## amorphous InGaZnO4 (cooled at 270 K/ps), O atom (bonded to 1 In, 1 Ga and 2 Zn; 3.48 Å from the defect) at interstitial H (charge -1; as H on metal; nearest metals Zn at 1.7 Å, In at 2.0 Å, Zn at 2.1 Å, Ga at 2.7 Å and Ga at 3.4 Å)
LAK on r²SCAN geometries results
remark: such values missed their lab check; a learned potential made the glass; usually not the lowest form at this charge
¹⁷O quadrupolar coupling constant C_Q: -2.15 MHz